B8 V3 W3 (Pmm2, No. 25), (015) face
functional: r2SCAN
surface energy: 2.60 J/m²

Ge2Te2S (Cmc21), (151) surface
functional: r2SCAN+rVV10
surface energy: 0.31 J/m²

LaZn2PN4 (I-42m), (101) surface
functional: r2SCAN
surface energy: 1.56 J/m²

Be15 Mg1 P32 Sn16 (P-4, No. 81), (121) face
functional: r2SCAN
remark: may be polar
surface energy: 1.05 J/m²

Ga15Sn8TaO32 (P1), (101) surface
functional: r2SCAN
surface energy: 0.58 J/m²

Ba7 Ca1 O16 (Cm, No. 8), (010) face
functional: PBEsol
surface energy: 0.78 J/m²

zircon (ZrSiO4), (100) face
functional: r2SCAN+rVV10
surface energy: 1.29 J/m²

Al1 Bi2 In1 (I-42d, No. 122), (110) face
functional: r2SCAN+rVV10
surface energy: 0.50 J/m²

As3 Sc4 (I-43d, No. 220), (100) face
functional: r2SCAN
surface energy: 1.09 J/m²

Ir2 Ni1 Ti1 (P4/mmm, No. 123), (101) face, no spin
functional: r2SCAN
surface energy: 2.90 J/m²

Ba1 Cr8 O32 Sr7 (P1, No. 1), (100) face, no spin
functional: r2SCAN
surface energy: 0.37 J/m²

HgTe (F-43m), (210) surface
functional: r2SCAN+rVV10
surface energy: 0.35 J/m²

Cu2 Ru1 Zn5 (I4/mmm, No. 139), (103) face
functional: r2SCAN
surface energy: 1.51 J/m²

C1 Hf1 Zr1 (C2/m, No. 12), (201) face
functional: r2SCAN
surface energy: 1.98 J/m²

La3 Mg1 O1 (Pm-3m, No. 221), (111) face
functional: r2SCAN
surface energy: 0.94 J/m²

Ca1 O6 Sn1 Te1 (P312, No. 149), (10-11) face
functional: r2SCAN+rVV10
remark: may be polar
surface energy: 1.33 J/m²

Mg4 Se1 Te3 (I-42m, No. 121), (103) face
functional: r2SCAN+rVV10
surface energy: 0.61 J/m²

Bi17 O36 Ti1 Y6 (P1, No. 1), (1-10) face
functional: r2SCAN
remark: perhaps lowered by a distortion
surface energy: 0.54 J/m²

As3 Ga4 P1 (P-43m, No. 215), (110) face
functional: r2SCAN
surface energy: 0.76 J/m²

BSe (boron monoselenide) (R-3m, No. 166), (0001) face
functional: r2SCAN
surface energy: 0.03 J/m²

Mg4 Se3 Te1 (R3m, No. 160), (11-23) face
functional: r2SCAN+rVV10
surface energy: 0.68 J/m²

CO2 (carbon dioxide) (R-3c, No. 167), (10-10) face
functional: r2SCAN+rVV10
surface energy: 0.13 J/m²

Pb1 Sn1 Te2 (P4/mmm, No. 123), (110) face
functional: r2SCAN+rVV10
surface energy: 0.34 J/m²

Hf3 Ni7 (P-1, No. 2), (1-11) face, no spin
functional: r2SCAN
surface energy: 2.42 J/m²

Bi2 K1 Na1 O12 Ti4 (Amm2, No. 38), (010) face
functional: r2SCAN
remark: perhaps lowered by a distortion
surface energy: 0.99 J/m²

B4C (boron carbide) (Cm, No. 8), (10-1) face
functional: r2SCAN
remark: may be polar
surface energy: 3.49 J/m²

Ge1 O32 Si7 Zn16 (Cm, No. 8), (001) face
functional: r2SCAN
surface energy: 0.98 J/m²

MgZnSe2 (Pmn21), (122) surface
functional: r2SCAN+rVV10
surface energy: 0.59 J/m²

Cu1 Ga3 Nd3 (C2/m, No. 12), (100) face
functional: r2SCAN
surface energy: 1.03 J/m²

Er2Os (Pnma), (102) surface
functional: r2SCAN
surface energy: 1.21 J/m²

Cu2HgSnTe4 (I-4), (114) surface
functional: r2SCAN+rVV10
surface energy: 0.48 J/m²

Ge1 Ho1 Si1 (Cmcm, No. 63), (041) face
functional: r2SCAN
surface energy: 0.84 J/m²